Q: What does PBEsol give for trigonal Ru2PtAg (space group P3m1, No. 156) (4 GPa)?
A: The density of states within about 0.4 eV of the Fermi energy is 0.670 states/eV per atom.

Task: estimate the PBEsol result for trigonal In2AlAs3 (space group P3m1, No. 156).
Answer: stiffness matrix element C33 115.5 GPa, stiffness matrix element C44 26.39 GPa, Poisson's ratio (Hill) 0.287, empirical Vickers hardness estimate 4.551 GPa, aggregate compressional wave velocity V_P 4.468 km/s and polycrystalline shear wave velocity 2.442 km/s